Formula  System  Method  Remark  Isotropic ²⁹Si hyperfine coupling a [MHz]  Axial ²⁹Si hyperfine coupling b (A∥ = a + 2b) [MHz]
diamond cubic Si  Au–Sb complex (Au_Si–Sb_Si), charge 0, spin 1, about C3v symmetry, nucleus: Si with 4 Si at 2.35 to 2.37 Å, 3.83 Å from the atom with the most spin, mean of 6 alike  r²SCAN on HSE06 geometries  the ground state is unsure; the isotropic part lacks core polarization  -9.27  -1.97
4H-SiC  F–Ga complex (F_C–Ga_Si), 4H polytype, charge +1, spin 1/2, on the hexagonal site of Si and the quasi-cubic site of C, about C1 symmetry, nucleus: Si with 4 C at 1.84 to 1.90 Å, 3.14 Å from the atom with the most spin  DD-PBE0 on HSE06 geometries  this charge is never the stable one; the isotropic part lacks core polarization  -81.4  -1.21